Computed values

O_i near the a-ZrO$_{2}$/a-Al$_{2}$O$_{3}$ interface, located 0.9 Å inside the amorphous Al$_{2}$O$_{3}$ layer from interface 1, coordinated by 2 Al + 1 Zr at charge +2 and by 3 Al at charge -2, Fermi level set to the amorphous ZrO$_{2}$ VBM, chemical potential from the O$_{2}$ molecule; DFT (r2SCAN) (remark: one site in one model; not converged with the cell's size; its depth differs with its charge; not checked against measurements); formation energy (q = -2) 3.14 eV
half-monolayer (2×1) phase of O in triply coordinated sites on Mo(110), N atom (in C2H6N; bonded to 2 C, and to 2 Mo of the surface) of reacted Ta(NMe2)5 (split into C8H24N4Ta (on Mo and O) and C2H6N (on Mo)), areal coverage of 0.89 per square nanometer; RPBE ΔSCF on r2SCAN+rVV10 geometries (remark: not checked against measurements; other products may be lower); core-level N 1s binding-energy shift (relative to N bonded to 2 C and Ta in gaseous Ta(NMe2)5, a mean over 5 such atoms, after adding the adsorbate-free surface's work function) 0.48 eV
reaction HCOOH* → HCO* + OH* on Ru(0001) precovered with 2.9 tmm per nm², 1.02 nm² cell, tmm: trimethylenemethane; harmonic transition-state theory on optB88-vdW//rev-vdW-DF2 (remark: the same calculation in rev-vdW-DF2 missed its lab check on clean surfaces' barriers); 200 °C forward rate constant, log10(k/s⁻¹) 11.4; 300 °C forward rate constant, log10(k/s⁻¹) 11.8; 400 °C forward rate constant, log10(k/s⁻¹) 12.0
ordered Mg$_{0.75}$Cd$_{0.25}$Te in P$\bar{4}$3m, palladium interstitial, atomically ordered alloy; hybrid DFT (HSE06) (remark: a lower state may be missing; this method missed its lab check on levels); ZPL of the conduction-band-to-defect transition (initial charge state +1) 2.28 eV; lattice relaxation energy for electron capture by the +1 charge state 0.28 eV; average phonon energy for electron capture in charge state +1 24 meV; lower bound to the Huang-Rhys S factor for electron capture at a centre in charge state +1 11.5; classical barrier height E$_{b}$ for radiationless electron capture at defect charge +1 3.59 eV; emission maximum assuming radiative electron capture by a center of charge +1 2.00 eV
zincblende GaAs in F$\bar{4}$3m, substitutional tungsten impurity at the gallium site, electrically neutral, paramagnetic with 1 unpaired e⁻; DFT (r2SCAN) (remark: rough, as the forces aren't linear in the displacement; the force constants are rough; sensitive to a small gap between the defect's levels); minimum principal value of the onsite force-constant tensor Φ$_{ii}$ of the tungsten atom 18.4 eV/Å²; on-site IFC of W (intermediate axis) 18.5 eV/Å²; on-site force constant of W along the stiffest direction 18.5 eV/Å²
single I atom on CoSi(100) terminated by both Co and Si, bearing 1.9 C5H5 per nm², supercell area of 1.56 nm²; RPBE//rev-vdW-DF2 (remark: the same calculation in rev-vdW-DF2 missed its lab check on clean surfaces); adsorption energy, with more negative values meaning stronger binding -2.23 eV
4H-SiC, vacancy–aluminum defect pair ($\mathrm{V_{Si}}$–$\mathrm{Al_{Si}}$), at the h site of Si and the k site of Si, spin moment 2 μB in charge state -1 and 3 μB in charge state -2; DD-r2SCAN (remark: the same atoms are lower as another defect; the spin is unsure; may be a broken-symmetry spin state; the pair isn't bound at some charges; such barriers missed their lab check, and real ones can be far lower); classical barrier for electron capture at charge state -1 (configuration-coordinate diagram) 2.05 eV; ΔE$_{b}$ for e⁻ capture (Marcus), initial charge state -1 1.93 eV
protonolysis reaction SiHCl$_{2}$NH$_{2}$(g) + NH$_{3}$(g) → SiHCl(NH$_{2}$)$_{2}$(g) + HCl(g); ωB97X-D3(BJ); entropy of activation at 298 K and 1 bar (singlet pathway, from separated reactants) -162.3 J/(mol K); ZPE contribution to ΔH‡ relative to the separated reactants on the singlet surface 1.3 kJ mol⁻¹
reaction in which HF$_{2}$⁻ cleaves the B–O bond of the borosilicate glass model fragment B(OH)$_{2}$-OSi(OH)$_{3}$ in an aqueous medium, associative attack at 1 molar etchant, with 4 more water molecules included explicitly; ωB97M-V/C-PCM//B3LYP-D4 (remark: this method missed its lab check); largest free energy barrier at 25 °C measured from the reactants or any preceding minimum 40.2 kJ mol⁻¹; lg(k/s⁻¹) per bond from Eyring theory at 25 °C and c(etchant) = 1 mol/L 5.8
zincblende Ge$_{0.5}$Si$_{0.5}$, substitutional vanadium impurity at the silicon site; hybrid DFT (HSE06); V–Ge nearest-neighbour bond length for charge -1 2.44 Å; off-center distance of the V dopant, charge state -1 0.12 Å
otherwise H-covered Si(110), band of the bend of SiH bonded to three Si (8 modes per cell) beside the reacting site before the step GeCl4(g) → GeCl3* + Cl* (at two bonded surface atoms (bare Si and bare Si)), 1.3 nm² cell; r2SCAN+rVV10 (remark: not checked against measurements); IR intensity per cell with the field normal to the surface 4.8 km/mol
α-cristobalite SiO2(101) with 4.9 single silanols per nm², O atom (in C4H12NO3Si; bonded to O and C) of the adsorbed product of the step O-SiMe2(NMe2)* + O3 → O-SiMe(NMe2)(OOOMe)* (earlier: SiMe2(NMe2)2 binds at O-H and loses NMe2 as HNMe2), coverage 0.61 per nm²; HSE06 ΔSCF on r2SCAN+rVV10 geometries (remark: not checked against measurements; the product may have lower forms; less sure, as electrons probably drifted into a level that the hole pulls down); O 1s core-electron binding energy shift (ΔCEBE) relative to O bound to O in an isolated O$_{3}$ molecule -2.19 eV